First-principles data

the reaction AlH2* + NiCl2* → AlH2Cl* + NiCl* on Al-terminated Ni2Al3(10-11) was studied in r2SCAN+rVV10//rev-vdW-DF2 (remark: this method puts whole depositions too far uphill), where its reaction energy (each species adsorbed separately) equals 0.01 eV. Within HSE06-D3(BJ)//r2SCAN+rVV10, the etch step *HfF5 + *O + HF(g) + HF(g) → *HfF5-F + *O-H + HF(g) (HF splitting its H-F bond over HfF5 and O, with a second HF as the proton's relay) on amorphous HfO2 with 6.7 F per nm² (at a site where one Hf atom starts bonded to F at 1.89, F at 2.06, F at 2.09, F at 2.15, F at 2.16, O at 1.96 Å, 1.19 nm² cell) (remark: not checked against measurements; an adsorbed atom ends beneath the surface; one patch of a glass that a learned potential made; one site of one small amorphous model; the surface is metastable, as it has a lower form) is found to have a reaction energy (from the separated reactants to the separated products, at the best site found) of -0.72 eV. Within r2SCAN+rVV10//rev-vdW-DF2, the reaction Si(CH3)3(OCH(CH2N(CH3)2)(CH3))* → dmap* + Si(CH3)3* on Cu(111) (dmap: 1-dimethylamino-2-propoxide) (remark: not checked against measurements) is found to have a reaction energy (each species adsorbed separately) of 0.01 eV. The reaction Si-O + HCl → Si-Cl + H-O of one molecule with one Si-O bond in La₂Si₂O₇ in non-crystalline form (lowest value found among bonds of this type) was studied in r2SCAN+rVV10 (remark: this method missed its lab check on reaction energies; a learned potential made the glass; the search is unsure in glasses with a metal; includes a lasting rearrangement of the glass), where its reaction energy (from the free gas and the empty glass, negative if favourable) equals -0.06 eV. Within RPBE//r2SCAN+rVV10, the reaction AlMe* → Al* + Me* (further dissociation; following AlMe3 → AlMe2* + Me* and then AlMe2* → AlMe* + Me*; the grafted Al is bonded to three Co of the surface) on bare Co(0001) (0.84 nm² cell) (remark: not checked against measurements) is found to have a reaction energy of 1.26 eV. Within rev-vdW-DF2//r2SCAN+rVV10, the reaction C2H5* → H* + C2H4(g) (β-hydride elimination; the group's β H atom goes to the C atom that bore the alkyl) at the two atoms of one dimer (C-C2H5 and C-H) on otherwise H-covered diamond(001)-2×1 (1.01 nm² cell) (remark: not checked against measurements) is found to have a reaction energy (to the separated products) of 0.92 eV. the dissociation of adsorbed CH₃CH₂I into CH₃CHI* and H* on Ru(0001) bearing 1.3 2,3-dimethyl-1,3-butadiene per nm² (1.59 nm² cell, dmbd: 2,3-dimethylbutadiene) was studied in rev-vdW-DF2 (remark: not checked against measurements), where its reaction energy (each species adsorbed separately) equals 1.44 eV. Within ωB97M-V//r2SCAN+rVV10, the reaction CH3* → CH2* + H* (decomposition of an adsorbed fragment; the group's H moves to a surface P atom that is three or more bonds from its site, and its C atom bonds to a surface In atom that is two bonds from its site) at two bonded surface atoms (In-CH3 and P-H) on otherwise adsorbate-free InP(110) surface (cell cross-section 1.47 nm² parallel to the surface) (remark: not checked against measurements) is found to have a reaction energy of 2.12 eV and a reaction energy (to the product, at the best site found) of 1.23 eV. Within PBE0-D3(BJ) on r2SCAN+rVV10 geometries, the reaction Na-O + HF → Na-F + H-O of one molecule with one Na-O bond in Na₂Si₂O₅ in non-crystalline form (lowest value found among bonds of this type) (remark: the same calculation in r2SCAN+rVV10 missed its lab check on reaction energies; a learned potential made the glass; the search is unsure in glasses with a metal) is found to have a reaction energy (from the free gas and the empty glass, negative if favourable) of -1.95 eV. Within rev-vdW-DF2, OCHC(C)CHO* → CHC(C)CHO* + O* on Ir(100) (remark: not checked against measurements) is found to have a reaction energy (each species adsorbed separately) of 0.68 eV. the decomposition of chemisorbed or physisorbed SiF₂CH₃ to surface-bound SiFCH₃ and F on Si/Ti-terminated Ti₅Si₃(0001) was studied in r2SCAN+rVV10//rev-vdW-DF2 (remark: not checked against measurements; run without spin, with rev-vdW-DF2's change with spin added; the program warned about an electronic state), where its reaction energy (each species adsorbed separately) equals -0.76 eV. Within r2SCAN+rVV10, the reaction Sc-O + HF → Sc-F + H-O of one molecule with one Sc-O bond in Sc₂O₃ in non-crystalline form (one scissile bond of 2.18 Å picked for a low-energy TS, attacked Sc centre bearing 7 O, departing O bearing 4 Sc at 98°, 104° and 143° to the scissile bond) (remark: this method missed its lab check on reaction energies; a learned potential made the glass; other bonds change too; the search is unsure in glasses with a metal; the molecule falls apart with no barrier; the attacked bond doesn't fully break) is found to have a reaction energy (from the free gas and the empty glass, negative if favourable) of -1.31 eV. Within r2SCAN+rVV10, the reaction F* + H* → HF(g) (recombinative desorption) at the two atoms of one dimer (Si-F and Ge-H) on otherwise Cl-covered Si(001)-2×1 (2.36 nm² cell) (remark: not checked against measurements) is found to have a reaction energy (to the separated products) of 2.84 eV, a reaction energy (to the adsorbed products, before desorption) of 2.42 eV and a desorption energy of the gaseous product of 0.41 eV. The etch step (*Cl)2(*O)2(*OH)Zn → the surface without it + ZnCl2(g) (ZnCl2 leaving; once the site has reacted with 2 HCl) on bare wurtzite ZnO(10-10) (1.34 nm² cell) was studied in r2SCAN+rVV10 (remark: not checked against measurements), where its reaction energy (to the separated products) equals 3.37 eV. CCHCHCHC* → CHCHCHC* + C* on Rh(100) was studied in optB88-vdW//rev-vdW-DF2 (remark: not checked against measurements), where its reaction energy (each species adsorbed separately) equals -0.25 eV. the reaction Ir(C2H4)2(Cp)* → Ir(C2H4)2* + (Cp)* on Si-terminated IrSi(011) (axes b < a < c) was studied in optB88-vdW//rev-vdW-DF2 (remark: this method puts whole depositions too far uphill), where its reaction energy (each species adsorbed separately) equals -1.27 eV. Within rev-vdW-DF2, the reaction TaCp(NH)* + H* → Ta(NH)* + CpH* on N-terminated ε-TaN(10-11) (remark: this method puts whole depositions too far uphill) is found to have a reaction energy (each species adsorbed separately) of 1.46 eV. The reaction O-H* + O-Ti(OiPr)3* → (O)2Ti(OiPr)2* + iPrOH (later ligand exchange; following O-H* + Ti(OiPr)4 → O-Ti(OiPr)3* + iPrOH; the grafted Ti is bonded to two O and one OH of the surface) on a-Ta₂O₅ with 4.7 OH/nm² (cell cross-section 1.27 nm² parallel to the surface) was studied in HSE06-D3(BJ)//r2SCAN+rVV10 (remark: not checked against measurements; one patch of a glass that a learned potential made; the initial surface has a lower form), where its reaction energy (to the separated products) equals 1.67 eV, its reaction energy (to the separated products, at the best site found) equals 0.71 eV and its reaction energy (to the adsorbed products, before desorption) equals -0.09 eV. Within r2SCAN+rVV10//rev-vdW-DF2, Mo(PF₃)₂* dissociation to Mo(PF₃)* + PF₃* on Mo₅Si₃(110)-Si (remark: this method puts whole depositions too far uphill; a ligand is bound by another atom than usual) is found to have a reaction energy (each species adsorbed separately) of 0.28 eV. the reaction Ru(dmbd)(CO)3* → Ru(CO)3* + dmbd* on Al/Ru-terminated RuAl(110) (dmbd: 2,3-dimethylbutadiene) was studied in r2SCAN+rVV10//rev-vdW-DF2 (remark: this method puts whole depositions too far uphill; the slab's lower magnetic state isn't used), where its reaction energy (each species adsorbed separately) equals -1.36 eV. The reaction O-H* + MgCp2 → O-Mg(C5H5)* + CpH (first ligand exchange) on a-SiO₂ (4.1 OH/nm²) (calculated in a cell of 1.45 square nanometers) was studied in RPBE//r2SCAN+rVV10 (remark: not checked against measurements; one patch of a glass that a learned potential made; the reference surface relaxed to a lower form), where its reaction energy (from the separated reactants to the separated products) equals -0.36 eV, its reaction energy (from the separated reactants to the separated products, at the best site found) equals -0.32 eV, its reaction energy (from the separated reactants to the adsorbed products, before desorption) equals -0.32 eV and its desorption energy of the gaseous product equals -0.04 eV. Within r2SCAN+rVV10, the etch step *Al + *NH + HF(g) + HF(g) → *Al-F + *NH-H + HF(g) (HF splitting its H-F bond over Al and NH, with a second HF as the proton's relay) on AlN(10-10), with one NH2 on each top Al and one H on each top N (0.93 nm² cell) (remark: not checked against measurements; other bonds change too) is found to have a reaction energy (from the separated reactants to the separated products) of -0.79 eV, a reaction energy (from the separated reactants to the adsorbed products, before desorption) of -1.75 eV and a desorption energy of the gaseous product of 0.96 eV. Within r2SCAN+rVV10//rev-vdW-DF2, the reaction Ni(CH3NC(CH3)NCH2)* → Ni* + CH3NC(CH3)NCH2* on Ni/Si-terminated NiSi(010) (axes b < a < c) (remark: this method puts whole depositions too far uphill) is found to have a reaction energy (each species adsorbed separately) of -0.12 eV. The ligand transfer F* + Al(NMe2)3 → NMe2* + AlF(NMe2)2, which hands NMe2 to a top Li atom (originally bonded to 5 F) on (100) LiF (simulation cell with a 1.18 nm² cross-section parallel to the surface) was studied in ωB97M-V//r2SCAN+rVV10 (remark: not checked against measurements; a surface atom is also pulled from its site; the product has a lower form), where its reaction energy (from the separated reactants to the separated products) equals 2.75 eV and its desorption energy of the gaseous product equals 2.00 eV.